{"formula": "HfZrN₂O", "sg": "I4mm, #107", "xc": "TM", "remark": "doubtful", "mean electron mass [electron masses]": 0.34}
{"formula": "Nb₂CuSi₂", "sg": "Immm, #71", "xc": "WC", "density of states within about 0.2 eV of the Fermi level [states/eV per atom]": 0.456}
{"formula": "ordered HfS₀.₆SeTe₀.₄", "sg": "P3m1, #156", "case": "Br_Se center (site 2 of 5), 1 in 15", "xc": "rVV10", "substitution energy [eV]": -0.18}
{"formula": "ZrNbNiSi₂", "sg": "C2/m, #12", "case": "(100)-oriented surface, 8.7 Å film", "xc": "r2SCAN-L", "remark": "doubtful: it includes the strain energy of another functional's geometry", "surface energy [J/m²]": 2.47}
{"formula": "ordered Sr₀.₅Ca₀.₅B₂C₂", "sg": "I422, #97", "xc": "evGW0@r2SCAN", "computed band gap [eV]": 1.06}
{"formula": "CsUCuS₃", "sg": "Cmcm, #63", "xc": "PBEsol+SOC", "density of states within about 0.4 eV of the Fermi level [states/eV per atom]": 0.848, "largest spin moment on one atom [μB]": 1.620, "largest orbital moment on one atom, in size [μB]": 2.259}
{"formula": "Sc₄IrAg₃", "sg": "R3̄m, #166", "case": "neutral V_Sc center (next to 5 Ag, 3 Ir and 6 Sc), 32-atom cell", "xc": "optB88-vdW", "density of states within about 0.4 eV of the Fermi level [states/eV per atom]": 0.766}
{"formula": "ScTe₂", "sg": "C2/m, #12", "case": "W_Sc center, 1 in 10", "xc": "r2SCAN-L", "remark": "doubtful: it includes the strain energy of another functional's geometry", "substitution energy [eV]": 4.34}
{"formula": "PbMnBr4", "sg": "P2/m", "case": "sheet, 1 layer", "xc": "HSE06+D3", "electron affinity [eV]": 3.35}
{"formula": "BaCu₂Al", "sg": "Pmmn, #59", "xc": "r2SCAN", "density of states within about 0.2 eV of the Fermi level [states/eV per atom]": 0.529}
{"formula": "TiNbSi₂As₂", "sg": "P4mm, #99", "case": "neutral Nb_Ti center, 24-atom cell", "xc": "r2SCAN", "density of states within about 0.4 eV of the Fermi level [states/eV per atom]": 0.270}
{"formula": "KCdCO₃F", "sg": "P6̄c2, #188", "case": "neutral V_F center, 42-atom cell, from the pure elements", "xc": "r2SCAN+rVV10", "defect formation energy [eV]": 5.48}
{"formula": "TaMoCN", "sg": "P3m1, #156", "case": "neutral V_Mo center (site 2 of 2), 32-atom cell, from the pure elements", "xc": "PBEsol", "defect formation energy [eV]": 4.02}
{"formula": "Ge₃SSeTe", "sg": "Cm, #8", "case": "(010)-oriented surface, 5.9 Å film", "xc": "PBEsol", "ionization potential [eV]": 4.78}
{"formula": "LiFeSi₂O₆", "sg": "C2/c, #15", "case": "Mn_Fe center, 1 in 4", "xc": "PBE0-1/3", "remark": "not the ground state", "computed widest gap near the Fermi level [eV]": 5.223, "computed gap between filled and empty levels [eV]": 5.223, "net spin moment of the cell [μB]": 19, "largest spin moment on one atom [μB]": 4.224}
{"formula": "ordered Hg₀.₄Zn₀.₆Se₀.₈Te₀.₂", "sg": "R3m, #160", "case": "(010)-oriented surface, 4.2 Å film", "xc": "HSE03", "computed band gap [eV]": 2.31}